According to DFT-PBEsol, a neutral O interstitial in Cd3Zn4Se7 (R3) (28-atom cell, from the pure elements) has an E_f of 0.00 eV.